Simulation summary

compound  symmetry  case  method  remark  ²⁹Si isotropic hyperfine coupling constant [MHz]  ²⁹Si dipolar hyperfine coupling T (A∥ = a_iso + 2T) [MHz]
diamond cubic Si  -  substitutional Ni atom (NiSi), charge -1, spin 1/2, about Cs symmetry, nucleus: Si with 4 Si at 2.35 to 2.40 Å, 3.64 Å from the atom with the most spin, mean of 4 alike  PBEsol on HSE06 geometries  not the lowest state that a search found; the ground state is unsure; the isotropic part lacks core polarization  -16.8  -2.41
4H-SiC  -  vacancy on the C sublattice (VC), 4H polytype, charge +1, spin 1/2, on the quasi-cubic site of C, about Cs symmetry, nucleus: Si with 4 C at 1.88 to 1.89 Å, 5.1 Å from the atom with the most spin  HSE06  the isotropic part lacks core polarization  -14.1  -1.01
α-quartz SiO2  -  B–Cu complex (B_Si–Cu_i), charge +1, spin 1/2, about C1 symmetry, nucleus: Si with 4 O at 1.58 to 1.65 Å, 2.78 Å from the atom with the most spin  DD-PBE0 on HSE06 geometries  the isotropic part lacks core polarization  2.55  0.53
β-Si3N4  P63/m, hexagonal  P–vacancy complex (PSi–VN), charge +1, spin 1/2, on the N site with 3 Si at a mean 1.74 Å, about C1 symmetry, nucleus: Si with 4 N at 1.72 to 1.75 Å, 2.91 Å from the atom with the most spin  PBEsol on HSE06 geometries  this charge is never the stable one; the isotropic part lacks core polarization  -23.4  -1.90